First-principles data

Q: What does DD-RSH-CAM give for P on O's site in Cu2O in Pn-3m (remark: this charge state isn't settled)?
A: The distance from the P atom to its nearest neighbour, Cu (charge +1) is 2.11 Å, the displacement of the P atom from the lattice site (charge +1) is 0.21 Å, the distance from the P atom to its nearest neighbour, Cu (charge 0) is 2.13 Å, the displacement of the P atom from the lattice site (charge 0) is 0.42 Å, the distance from the P atom to its nearest neighbour, Cu (charge -1) is 2.14 Å and the displacement of the P atom from the lattice site (charge -1) is 0.27 Å.